Calculated properties

According to r2SCAN meta-GGA, orthorhombic BeZnTe$_{2}$ in Pmn2$_{1}$, #31 has a lattice constant a of 4.155 Å, a lattice constant b of 8.338 Å, a lattice constant c of 5.883 Å, a density of 5.372 g/cm³, a mean distance to the nearest neighbour of 2.492 Å and a mean distance from Te to its 4 nearest neighbours of 2.551 Å.
According to PET-OMAD-S (machine-learned potential), orthorhombic Hf$_{2}$TaAlC$_{4}$ in Pmmm, #47 has a bulk modulus of 240 GPa.
At the r2SCAN meta-GGA level, monoclinic Ti$_{2}$Ag$_{3}$ in C2/m, #12 shows a volume of 17.2 Å³ per atom.
At the HSE06 hybrid DFT level, Au4Cd2Sn3BiSb2 in I-42m shows a volume of 25.1 Å³ per atom.
At the optB86b-vdW level, tetragonal TiMnRu$_{2}$ in P4/mmm, #123 (remark: doubtful: it includes the strain energy of another functional's geometry) shows a formation energy of -0.34 eV per atom.
At the DFT (PBEsol) level, CsRb2TeF in P4/mmm shows a lowest optical phonon at the zone centre (negative if imaginary) of 37.93 cm⁻¹, a mean electronic relative permittivity of 3.993 and a long-wavelength refractive index (mean over directions) of 1.998.
At the r2SCAN meta-GGA level, zinc-blende SrO in F$\bar{4}$3m, #216 shows a highest zone-centre vibration of the computed cell of 423.1 cm⁻¹.
At the r2SCAN meta-GGA level, trigonal Cs$_{3}$F$_{2}$Br in P$\bar{3}$m1, #164 (-4.5% biaxial strain in the (10-10) plane, other dimensions held) shows a lowest optical phonon at the zone centre (negative if imaginary) of 51.27 cm⁻¹, a mean electronic relative permittivity of 2.567 and a long-wavelength refractive index (mean over directions) of 1.602.
According to r2SCAN meta-GGA, tetragonal LaIr$_{2}$Zn$_{2}$B in P4/mmm, #123 has a density of 11.20 g/cm³, a mean distance to the nearest neighbour of 2.360 Å, a lattice constant a of 4.146 Å, a lattice constant c of 5.736 Å and a mean distance from the Ir site to its 2 nearest neighbours of 2.073 Å.
According to evGW@r²SCAN, monoclinic Cs$_{2}$Cd$_{2}$SSe$_{2}$ in C2/m, #12 (-2% biaxial strain in the (100) plane) has a computed smallest direct gap of 3.024 eV.
According to r2SCAN meta-GGA, trigonal ScInPbI$_{6}$ in P312, #149 (remark: without LO-TO splitting) has a highest zone-center phonon of 191 cm⁻¹.
At the DD-r²SCANH level, monoclinic AuAlSe$_{2}$O$_{8}$ in C2/m, #12 shows a computed smallest direct gap of 5.128 eV.